Computed values

TiSTe, sheet, +0.75% uniaxial strain in its plane, at right angles to a shortest lattice vector / revPBE / work function: 4.99 eV
SnSeTe, two-dimensional structure / DFT-HSE06 (remark: doubtful: this k-mesh is coarse for a metal) / work function: 5.47 eV
Ge2MoCrSe6, two-dimensional structure / DFT-PBE (remark: not the ground state; doubtful) / work function: 5.02 eV
HfTiS2Se2, sheet, +1.6% uniaxial strain along a shortest lattice vector / PBEsol+SOC (remark: doubtful) / work function: 5.45 eV
Ge4S5Te2Se, two-dimensional structure / HSE03 (remark: doubtful: this k-mesh is coarse for a metal) / work function: 5.14 eV
VZrSe4, two-dimensional structure / DFT-HSE06 (remark: doubtful: this k-mesh is coarse for a metal) / work function: 6.16 eV
VPtSe4, two-dimensional structure / DFT-PBEsol / work function: 5.19 eV
PdNb2S6, sheet, -2% biaxial strain in its plane / rev-vdW-DF2 / work function: 5.81 eV